{"formula": "CuAl2-type Ta2Ni", "case": "Fe on the Ni site (FeNi), substituted fraction x = 1/8", "xc": "AM05", "remark": "doubtful: it includes the strain energy of another functional's geometry", "substitution energy E_sub [eV]": 0.12}
{"formula": "VRu4Ge3", "sg": "#139", "xc": "PET-OMat-S (machine-learned potential)", "remark": "without LO-TO splitting", "top zone-centre optical mode [cm^-1]": 304}
{"formula": "Ca2Pd6As3", "sg": "#157", "case": "Sc on the Ca site (ScCa), substituted fraction x = 1/6", "xc": "PBEsol", "substitution energy E_sub [eV]": 0.32}
{"formula": "Ba3Sr3Ta2N6", "sg": "#6", "xc": "HSE06", "remark": "doubtful", "m_h* (harmonic average over directions) [m0]": 1.092}
{"formula": "LiFeAs2O7", "sg": "#5", "xc": "PBEsol", "lattice parameter along the a axis [angstrom]": 6.664, "cell parameter along the b axis [angstrom]": 8.336, "lattice constant c [angstrom]": 4.789}
{"formula": "HfZr3Bi4", "sg": "Pmmn", "case": "neutral Hf-on-Zr antisite (next to 6 Bi, 2 Hf and 2 Zr), 32-atom cell, from the pure elements", "xc": "HSE06", "remark": "doubtful: it includes the strain energy of another functional's geometry", "ΔE_f [eV]": 0.43}
{"formula": "epsilon-tetramanganese nitride", "case": "Ag on the Mn site (AgMn) (12-fold site), substituted fraction x = 1/32", "xc": "r²SCAN", "substitution energy E_sub [eV]": -0.53}
{"formula": "InGaAl2P4", "sg": "#38", "xc": "HSEsol", "calculated largest spacing between adjacent energy levels near the Fermi level [eV]": 2.045, "calculated energy of the lowest unoccupied state relative to the highest occupied state [eV]": 2.045}
{"formula": "Nb3W2Mo3", "sg": "P-1", "xc": "HISS", "N(E) within ~0.2 eV of E_F [states/eV per atom]": 0.394}
{"formula": "In2GeSiO7", "sg": "#8", "case": "neutral vacancy on the Si sublattice (VSi), 44 atoms per supercell, pure elements as reference", "xc": "HSE06", "ΔE_f [eV]": 13.81}
{"formula": "Sr2Au3Al6", "sg": "P-62m", "case": "(10-10) surface, 13.7 Å film", "xc": "r2SCAN+SOC", "remark": "doubtful", "N(E) within ~0.2 eV of E_F [states/eV per atom]": 0.441}
{"formula": "BaCaNi4Ge2", "sg": "#187", "xc": "PET-OMat-S (machine-learned potential)", "frequency of the lowest Γ-point optical mode (negative values denote imaginary frequencies) [cm^-1]": 40.87}